formula; space group; system; functional; remark; result
orthorhombic ScIn2N3; Immm; neutral Va_In defect, cell size N_atoms = 30; hybrid DFT (HSE06); doubtful: the moment doesn't fit the electron count, so bands are partly filled on this k-mesh; "calculated largest gap near EF 1.208 eV; calculated E_LUMO − E_HOMO 0.000 eV; net spin magnetic moment per cell 2.75 μB; largest on-site spin moment 0.525 μB"
(11-20) rhombohedral NaScS2 surface; R-3m; 3.7 Å thick film; HISS; -; calculated energy band gap 4.39 eV
trigonal Ca3YAl8; P3m1; Sn_Al defect (site 3 of 4), substituted fraction x = 1/24; PET-OMAD-S (machine-learned potential); -; substitution energy -0.29 eV
(11-20) trigonal SrPtTeO6 surface; P312; 5.2 Å thick film; HISS; -; CBM depth below vacuum 5.50 eV